Calculated properties

Task: estimate the PW6B95-D3(BJ)//ωB97X-D3(BJ) result for the gas-phase oxidative addition Ir(acac)(CO)2 + NH3 → IrH(acac)(NH2)(CO)2 (acac: acetylacetonate) (remark: the same calculation in ωB97M-V missed its lab check on transition metals' reaction enthalpies).
Answer: reaction enthalpy at 298 K 69.4 kJ/mol

Task: estimate the ωB97M-V//ωB97X-D3(BJ) result for the gas-phase protolysis Si(CH3)4 + HI → SiI(CH3)3 + CH4.
Answer: reaction enthalpy at 298 K -96.4 kJ/mol, Gibbs energy of reaction at 100 °C and 1 bar -98.5 kJ/mol, Gibbs energy of reaction at 200 °C and 1 bar -98.8 kJ/mol, Gibbs energy of reaction at 300 °C and 1 bar -98.9 kJ/mol and Gibbs energy of reaction at 400 °C and 1 bar -98.8 kJ/mol

Q: What does CCSD(T)//ωB97X-D3(BJ) give for the gas-phase protolysis SiBr4 + CH3CH(CH3)OH → SiBr3OCH(CH3)2 + HBr?
A: The reaction enthalpy at 298 K is -43.2 kJ/mol.

Q: What does PW6B95-D3(BJ)//ωB97X-D3(BJ) give for the gas-phase abstraction Ni(Me-amd)2 + CH3 → Ni(CH3NC(CH2)NCH3)(Me-amd) + CH4 (Me-amd: N,N'-dimethylacetamidinate) (remark: the same calculation in ωB97M-V missed its lab check on transition metals' reaction enthalpies)?
A: The reaction enthalpy at 298 K is -41.6 kJ/mol.

Task: estimate the r2SCAN-D4//ωB97X-D3(BJ) result for the gas-phase reaction CoCp(CO)2 + Si(OCH3)(OSiH3)3 → Co(CH3O)(CO)2 + Si(OSiH3)3(cyclo[CHCHCHCHCH]) (second reactant: a molecular model of a methoxy group; surface modeled: silica) (remark: not checked against measurements).
Answer: reaction enthalpy at 298 K 259.8 kJ/mol

Task: estimate the r2SCAN-D4//ωB97X-D3(BJ) result for the gas-phase ligand exchange Ir(acac)3 + BH3 → IrH(acac)2 + BH2OC(CH3)(CHC(CH3)(O)) (acac: acetylacetonate) (remark: not checked against measurements).
Answer: reaction enthalpy at 298 K -93.9 kJ/mol

Task: estimate the PBE0-D3(BJ)//ωB97X-D3(BJ) result for the gas-phase protolysis MoOCl3 + (CH3)2NNH2 → MoO(CH3N(CH3)NH)Cl2 + HCl (remark: the same calculation in ωB97M-V missed its lab check on transition metals' reaction enthalpies).
Answer: reaction enthalpy at 298 K -48.3 kJ/mol

Q: What does PBE0-D3(BJ)//ωB97X-D3(BJ) give for the bimolecular gas-phase exchange WH(O)Cl3 + AlH3 → WH2(O)Cl2 + AlH2Cl (remark: not checked against measurements)?
A: The reaction enthalpy at 298 K is -89.8 kJ/mol.